| Compound | Space group | System | Theory | Result |
|---|---|---|---|---|
| cubic BaNiSn | P2<sub>1</sub>3 | (001)-oriented surface, t<sub>film</sub> = 10.3 Å | MGGAC | calculated band gap 0.0 eV |
| tetragonal Hf<sub>2</sub>Pt<sub>9</sub>Sb | P4/mmm | - | r2SCAN meta-GGA | density of states within about 0.4 eV of the Fermi level 0.370 states/eV per atom |